Simulation summary

With r2SCAN on HSE06 geometries, we obtain for Ti on In's site next to interstitial O in bixbyite In2O3 in Ia-3 (charge +2, spin 1/2, on the In site with 6 O at a mean 2.19 Å, about C1 symmetry, nucleus: In with 6 O at 2.09 to 2.27 Å, 2.27 Å from the atom with the most spin) (remark: the isotropic part lacks core polarization) an A$_{iso}$(¹¹⁵In) of -24.4 MHz and an axial component of the ¹¹⁵In hyperfine tensor, (A∥ − a$_{iso}$)/2 of 0.83 MHz.